Computed values

Crystal	Symmetry	Case	Theory	Result
orthorhombic TiGeRuO6	Cmm2, no. 35	-	r2SCAN	mean atomic volume 10.1 A^3/atom
triclinic ScTi3O6	P1, no. 1	-	r2SCAN+U	total magnetic moment per atom 0.00 μB/atom
orthorhombic Mn3VO4	Cmmm, no. 65	start: HSE06	spin-polarised G0W0@HSE06 (with PBEsol+U's spin-orbit coupling added)	fundamental gap from one-shot GW on top of HSE06 including spin–orbit effects 2.43 eV; energy separation between spin-up and spin-down conduction band minima from one-shot GW on HSE06 with spin-orbit interaction 0.00 eV; separation between the CBM and the lowest empty d state in spin-orbit-corrected one-shot GW starting from HSE06 1.82 eV
cubic WZn3As4	P-43m, no. 215	-	r2SCAN+rVV10	heat of formation -0.07 eV per atom
trigonal InGeTe3	P-31m, no. 162	-	HSE06	calculated energy gap 1.05 eV
orthorhombic Cr5B4	Pmmn, no. 59	-	r2SCAN	mean atomic volume 8.7 A^3/atom
triclinic PtAgC	P-1, no. 2	-	r2SCAN	total magnetic moment per atom 0.00 μB/atom
monoclinic Ba2Ge2Bi	P21/m, no. 11	-	r2SCAN	heat of formation -0.79 eV per atom
orthorhombic manganese(II) orthogermanate	Pnma, no. 62	-	r2SCAN+U	mean atomic volume 12.2 A^3/atom
monoclinic CuAlSn2P4	Pc, no. 7	-	r2SCAN+rVV10	calculated minimum vertical gap between the valence and conduction bands 0.92 eV
orthorhombic TaAsTe	Immm, no. 71	-	a search for other structures (r2SCAN, from learned potentials' guesses)	relative energy of the lowest competing CSP structure (this crystal = 0) 28 meV/atom
orthorhombic manganese monophosphide	-	-	r2SCAN	shear elastic modulus 116 GPa; Young's modulus 256 GPa
ScGaTe2Se	P-3m1	-	r2SCAN+rVV10	calculated minimum vertical gap between the valence and conduction bands 0.50 eV
Li4Mn8Fe3AlO16	Pm	-	r2SCAN+U	mean atomic volume 12.1 A^3/atom
Ag3As2	P-3m1	-	r2SCAN+rVV10	total magnetic moment per atom 0.00 μB/atom
NdYSc2O6	Ibca	-	r2SCAN	heat of formation -3.73 eV per atom